First-principles data

Formula, Space group, System, Theory, Remark, Result
tetragonal NbTiHfN3, I4mm, -, RPBE, -, electronic density of states near the Fermi level (within about 0.2 eV) 0.358 states/eV per atom
β-LiAl, Fd-3m, "(110) surface, 4.5 Å film", GGA-PBEsol, -, electronic density of states near the Fermi level (within about 0.2 eV) 0.325 states/eV per atom
monoclinic ordered Ta0.8Nb0.2C (100) surface, C2/m, thickness t = 18.3 Å, vdW-DF-C09, -, electronic density of states near the Fermi level (within about 0.2 eV) 0.296 states/eV per atom
rhombohedral PbSnGe2 (11-20) surface, R3m, thickness t = 8.9 Å, LDA, doubtful, electronic density of states near the Fermi level (within about 0.2 eV) 0.123 states/eV per atom
rock-salt indium nitride (001) surface, Fm-3m, thickness t = 9.3 Å, GGA-PBEsol, doubtful, electronic density of states near the Fermi level (within about 0.2 eV) 0.066 states/eV per atom
body-centered cubic strontium, -, -, AM05, -, electronic density of states near the Fermi level (within about 0.2 eV) 0.857 states/eV per atom; mean Fermi velocity ⟨vF⟩ 3.373 10⁵ m/s
trigonal TiSSe, P3m1, -, revPBE, -, electronic density of states near the Fermi level (within about 0.2 eV) 0.240 states/eV per atom; mean Fermi velocity ⟨vF⟩ 3.652 10⁵ m/s
B20 rhodium germanide (001) surface, P213, thickness t = 9.7 Å, r²SCAN, -, electronic density of states near the Fermi level (within about 0.2 eV) 0.505 states/eV per atom
trigonal MoHfCN (11-20) surface, P3m1, thickness t = 5.9 Å, LDA, -, electronic density of states near the Fermi level (within about 0.2 eV) 0.581 states/eV per atom
cubic CoTi (110) surface, Pm-3m, thickness t = 10.4 Å, LDA, -, electronic density of states near the Fermi level (within about 0.2 eV) 0.890 states/eV per atom; largest on-site spin moment 0.003 μB
hexagonal Cr3Te2Se (11-20) surface, P-6m2, thickness t = 7.6 Å, GGA-PBE, -, electronic density of states near the Fermi level (within about 0.2 eV) 0.353 states/eV per atom; electron spin polarization in an energy window around EF 91.94 %; largest on-site spin moment 4.236 μB
PdNi, -, "(110)-oriented film, t_film ≈ 8 Å, surface ∥ parent {100}_cubic", GGA-PBE, -, electronic density of states near the Fermi level (within about 0.2 eV) 1.637 states/eV per atom; electron spin polarization in an energy window around EF -77.70 %; largest on-site spin moment 0.889 μB
monoclinic V2Hf2CN3, C2/m, -, LDA, -, electronic density of states near the Fermi level (within about 0.2 eV) 0.494 states/eV per atom
monoclinic NiPtGeSi (010) surface, P21/m, thickness t = 7.1 Å, GGA-PBEsol, -, electronic density of states near the Fermi level (within about 0.2 eV) 0.534 states/eV per atom
tetragonal Ti3CN2 (001) surface, I4/mmm, thickness t = 12.7 Å, GGA-PBEsol, -, electronic density of states near the Fermi level (within about 0.2 eV) 0.349 states/eV per atom
orthorhombic NiZrGe2 (100) surface, Pmn21, thickness t = 5.9 Å, RPBE, -, electronic density of states near the Fermi level (within about 0.2 eV) 0.669 states/eV per atom